formula & space group & system & theory & remark & result & observed \\
\hline
ZrPt₂S₆ & C2/m & ultrathin sheet, number of layers: 1 & vdW-DF3-opt2 & - & calculated bandgap energy 1.20 eV & - \\
Ge3Si2 & C2/c & neutral Ge vacancy (site 3 of 3), 50-atom cell & HSE06 & - & calculated largest gap near EF 0.252 eV; calculated ε(lowest unoccupied) − ε(highest occupied) 0.000 eV & Si0.4Ge0.6 (alloy, amorphous): optical gap 1.41 eV (film, hydrogenated alloy) \\
AgHg₂AlS₄ & I-42m & - & vdW-DF3-opt1 & doubtful & mh* (harmonic average over directions) 1.074 m_e & - \\
ordered WGe₀.₅Si₁.₅ & P2₁/m & - & HSE06 & - & density of states within about 0.4 eV of the Fermi energy 0.077 states/eV per atom & - \\
Cu2InGaTe4 & I-42m & Ge substituting for Ga, 1 in 4 & PET-MAD-S 1.6 (machine-learned potential) & - & energy of substitution 1.29 eV & - \\
Cu₈Se & I4/mmm & (100) face, 15.6 Å thick film & LDA & doubtful: it includes the strain energy of another functional's geometry & E_surf 1.87 J/m² & - \\
ordered Mg₀.₅Cd₀.₅Te & C2/m & (010) face, 10.5 Å thick film & PBEsol & - & E_surf 0.51 J/m² & - \\
Cd₂SnSiP₄ & I-4 & (100) face, 5.8 Å thick film & HISS & - & calculated bandgap energy 1.64 eV & - \\
FrTl₂In & P2₁/m & v_In⁰ center, pure-element reservoirs, 32-atom supercell & PET-MAD-S 1.6 (machine-learned potential) & - & formation enthalpy 0.48 eV & - \\
Ti₂Ir & I4/mmm & (100) face, 7.6 Å thick film & mBEEF & doubtful: it includes the strain energy of another functional's geometry & E_surf 2.83 J/m² & - \\
rutile VO₂ & P4₂/mnm & (101) face, 4.8 Å thick film & HSEsol & - & magnetic moment 0.33 μB/atom & - \\
SrReSi & P4/nmm & - & PBEsol & - & density of states within about 0.4 eV of the Fermi energy 0.821 states/eV per atom & - \\
TiRhAs & - & (110) film, about 8 Å thick (on the ordered crystal's own axes), with P for the outermost As & PBEsol & - & ionization energy 4.03 eV & - \\
VRh₃ & Pm-3m & Mn_V center, sublattice concentration 1/8 & r2SCAN & - & a-axis length 3.779 Å; average distance from the dopant site to its 12 nearest neighbors 2.706 Å; lattice volume change on a per-atom basis 0.373 % & - \\
Sn₂TiO₄ & P4₂/mbc & - & mBEEF & doubtful: it includes the strain energy of another functional's geometry & formation energy -2.21 eV atom⁻¹ & - \\
Mo₂Pd₃ & I4/mmm & - & PBEsol & - & formation energy -0.08 eV atom⁻¹ & - \\